{"formula": "VRu₂", "sg": "Immm", "case": "biaxial ε_∥ = -1.6%, (100) plane", "xc": "MACE-MPA-0 (machine-learned potential)", "ΔE vs. the undeformed cell [meV atom⁻¹]": 11.00, "direction-averaged in-plane stress σ_ip (positive for tension) [GPa]": -8.131}
{"formula": "GaAl₃N₃P", "sg": "Amm2", "case": "-0.5% axial strain in the [010] direction", "xc": "GGA-PBEsol", "ΔE vs. the undeformed cell [meV atom⁻¹]": 0.219, "applied uniaxial stress (σ > 0 for tension) [GPa]": -1.046}
{"formula": "HRhS2", "sg": "Pmn21", "case": "+2% biaxial strain in the (010) plane", "xc": "PET-OMAD-S+D3(BJ) (machine-learned potential)", "remark": "doubtful: it relaxed to a cell whose proportions differ from the given one's by over 8%", "ΔE vs. the undeformed cell [meV atom⁻¹]": 6.199, "direction-averaged in-plane stress σ_ip (positive for tension) [GPa]": 3.370}
{"formula": "Zn₄InGaO₇", "sg": "P6₃/mmc", "case": "+1% axial strain in the [11̄00] direction", "xc": "PET-OMat-S (machine-learned potential)", "ΔE vs. the undeformed cell [meV atom⁻¹]": 0.527, "applied uniaxial stress (σ > 0 for tension) [GPa]": 1.381}